DFT results

* TaMoN (space group R3m), (11-20) surface, 4.4 Å film: r2SCAN+SOC computed bandgap energy 0.00 eV
* NiCu4Al5 (space group P4/mmm): PBEsol computed bandgap energy 0.00 eV